According to r²SCAN+rVV10 with PBEsol's Born charges and ε∞, rock-salt-structured SrO with Sr-site Mg substitution (2 in 16 f.u.) (a single quasirandom cell relaxed at zero stress, Cm, a ≤ b ≤ c in the pseudocubic frame, one domain at 0 K, clamped strain) (remark: this method missed its lab check) has a smallest principal value of the zero-frequency dielectric tensor of 17.1, a second-largest principal static dielectric constant of 18.2 and a static dielectric constant κ along the highest-permittivity principal axis of 36.7.
At the PBEsol on HSE06 geometries level, a substitutional selenium impurity next to a substitutional indium impurity in c-Si (charge 0, spin 1/2, about C3v symmetry, nucleus: In with 3 Si at 2.51 Å and 1 Se at 2.74 Å, part of the defect, 4.12 Å from the atom with the most spin) (remark: probably depends on the cell's size; the isotropic part lacks core polarization) shows an A_iso(¹¹⁵In) of 17.8 MHz and a ¹¹⁵In dipolar hyperfine coupling T (A∥ = A_iso + 2T) of 6.71 MHz.